DFT results

Compound; Symmetry; Theory; Product of resistivity and electron mean free path along the least favourable axis [×10⁻¹⁶ Ω m²]
tetragonal Ti2V2Al; I4/mmm; DFT (r2SCAN); 37.6